Calculations on tetragonal Mg2Pd9As (space group P4/mmm) with r2SCAN yield a 4d-projected electron count per Pd site in the occupied bands of 9.4, a band center ε_4d − EF of occupied Pd states of -2.62 eV, a 4s-projected electron count per As site in the occupied bands of 1.8, a band center ε_4s − EF of occupied As states of -11.11 eV, a 4p-projected electron count per As site in the occupied bands of 3.2 and a band center ε_4p − EF of occupied As states of -4.92 eV.

Calculations on AgIr5S8 (space group F-43m) with r2SCAN yield an ε1 at 633 nm of 10 and an optical dielectric constant (imaginary part, 633 nm) of 9.4.

Calculations on tetragonal Zr2Si2SeS (space group P4mm) with r2SCAN yield a free-carrier plasma energy without interband screening of 1.95 eV, a minimum Drude plasma frequency over polarization directions of 0.95 eV, a first (lowest) plasmon energy of 19.48 eV, an opaque-surface solar absorptance α_sol of 54 %, a T_vis of a 10 nm film of 31 % and a spectral width of the hyperbolic regime of 0.17 eV.

With r2SCAN, we obtain for monoclinic Hf2Co2Ni5 (space group C2/m) an ωp of 2.54 eV, an RMS Fermi velocity of 2.20 ×10⁵ m/s, a ρλ of 17.9 ×10⁻¹⁶ Ω m², a lowest plasma frequency ωp of 2.28 eV, a largest principal value of ωp of 2.93 eV and a resistivity × MFP along the best axis of 13.8 ×10⁻¹⁶ Ω m².

With r2SCAN, we obtain for BaSrZn (space group I4mm) a wavelength at the reflectance minimum of 740 nm and a reflectance at the dip of 56 %.

Calculations on Zr8C3ON4 (space group R-3m) with r2SCAN yield a T_vis of a 10 nm film of 64 %, a spectral width of the hyperbolic regime of 0.00 eV and an interband ε2 averaged over 800–2500 nm of 32.

With r2SCAN, we obtain for CuAgZn2 (space group I-4m2) an average Cu Bader charge of -0.09 e, an average Ag Bader charge of -0.35 e and an average Zn Bader charge of 0.22 e.

With HSE06, we obtain for rhombohedral CuRhF6 (space group R-3) a calculated band gap Eg of 1.09 eV.

With r2SCAN, we obtain for cubic Y12Ni6Bi (space group Im-3) a net spin moment of 0.07 μ_B/atom.

Calculations on monoclinic KTl2NpBr8 (space group C2/m) with r2SCAN+rVV10 shifted to the HSE06 gap yield a n (λ = 589 nm, E at 66° to c) of 2.07, a nb(589 nm) of 2.08 and a refractive index for 589 nm light polarised at an angle of 22° to the a-axis of 2.21.

With r2SCAN shifted to the HSE06 gap, we obtain for orthorhombic BaCaZnO3 (space group Cmcm) a refractive index at 589 nm for light polarized along a of 1.95, a nb(589 nm) of 1.93 and a refractive index at 589 nm for light polarized along c of 1.91.

With r2SCAN+rVV10, we obtain for rhombohedral Rb2HgSnBr6 (space group R-3) a density-of-states mass of conduction electrons of 0.59 m₀, a conduction-band effective DOS at 300 K of 1.1e+19 cm⁻³, an energy separation to the next conduction band of 3.12 eV, a valence-band hole effective mass of 0.56 m₀, a m*_DOS,h of 3.0 m₀ and an effective valence band density of states (300 K) of 1.3e+20 cm⁻³.

With r2SCAN with spin–orbit coupling, we obtain for triclinic SbI3Br2Cl6 (space group P-1) a valence-band spin splitting of 0.00 meV, a valence-band spin-splitting strength αv of 0.00 eV Å, a spin splitting of the conduction band of 0.00 meV and a conduction-band spin-splitting coefficient α of 0.00 eV Å.

Calculations on orthorhombic SrSe2 (space group Pnma) with r2SCAN+rVV10 yield a G-modulus of 33.3 GPa, an elastic modulus (E) of 82.3 GPa, a ν of 0.24, a ρ of 5.23 g/cm3, a K of 52.1 GPa and a universal anisotropy index (5G_V/GR + KV/KR − 6) of 0.21.

Calculations on trigonal CaGeF6 (space group P312) with r2SCAN yield a formation enthalpy of -3.29 eV atom⁻¹.

Calculations on monoclinic Cr4Si2O7Br2 (space group Pc) with r2SCAN+U yield a net spin moment of 0.00 μ_B/atom.